| Crystal | Symmetry | Method | Atomic volume [Å3/atom] |
|---|---|---|---|
| Li2Pt(OH)6 | P-3, No. 147 | r2SCAN+rVV10 | 7.3 |
| LaRh2Sn2 | P4/nmm, No. 129 | GGA-PBE | 22.2 |